Computed values

Calculations on C on Al's site next to a vacancy of Al in alpha-Al2O3 (space group R-3c) (charge +2, spin 2, about C1 symmetry, nucleus: Al with 6 O at 1.82 to 2.05 Å, 1.89 Å from the atom with the most spin) with HSE06 (remark: the ground state is unsure; the isotropic part lacks core polarization) yield a smallest-magnitude principal component of A(²⁷Al) of -6.01 MHz, an intermediate-magnitude principal value of the ²⁷Al hyperfine tensor of -6.64 MHz and a largest-magnitude principal value of the ²⁷Al hyperfine tensor of -7.01 MHz.